compound	space group	case	experiment	theory	result
HfRh4Zn2Al	P4/mmm	Cd substituting for Al, 1 in 4	-	r2SCAN+D3(BJ)	density of states within about 0.4 eV of the Fermi level 0.253 states/eV per atom
δ-MoN	P63mc	Cr substituting for Mo (site 1 of 2), 1 in 16	-	r²SCAN	substitution energy 0.24 eV
molybdenum hemicarbide (Mo2C)	R-3m	(11-20) face, 7.4 Å film	Mo2C (phase not stated): work function 4.74 eV	r²SCAN	work function 4.02 eV
Pb4GeTe5	R-3m	-	-	r²SCAN	lattice constant a 4.531 Å; lattice constant c 55.94 Å; density 7.711 g/cm³; mean distance to the nearest neighbour 3.194 Å; shortest distance between two atoms 3.064 Å